Computed values

When the (110) surface of cubic AlNiPdTi [F-43m] (12.8 Å slab) is calculated with vdW-DF3-opt1, the electron work function is 4.48 eV.
When the (311) surface of cubic Co3Rh [Pm-3m] (6.5 Å slab) is calculated with HSE06, the mean density of states in a window of roughly ±0.2 eV centred on EF is 0.309 states/eV per atom, the spin polarization near the Fermi level is -23.80 % and the maximum local spin moment is 2.355 μ_B.
When a sheet of 1T-Ta2CS2 [P-3m1] (1 layer) is calculated with LDA, the electron work function is 5.61 eV.
When PrAuAl [Pnma] is calculated with GGA-PBEsol, the magnetic moment per atom is 0.77 μ_B/atom.
We ran r²SCAN on the (010) surface of La2CoAg [P21/m] (8.9 Å film) and found that its mean nearest-neighbour distance is 2.541 Å, its slab thickness d between the centres of the outermost atoms is 7.193 Å and its closest atom–atom distance is 2.127 Å.
When a neutral missing Nb atom (Va_{Nb}) in cubic NbV2 [Fd-3m] (24-atom host supercell, Nb-rich regime) is calculated with rev-vdW-DF2 (remark: doubtful: it includes the strain energy of another functional's geometry), the E_f is 5.30 eV.
When monoclinic Ni3PdPt4Sn4 [Cm] is calculated with GGA-PBEsol, the mean density of states in a window of roughly ±0.4 eV centred on EF is 0.475 states/eV per atom.
When a neutral Fe vacancy (site 1 of 3) in Fe5Ga3 [Cmmm] (32-atom cell) is calculated with r²SCAN, the average displacement of first-nearest-neighbor atoms away from the defect site is -0.029 Å and the greatest distance moved by any host atom is 0.138 Å.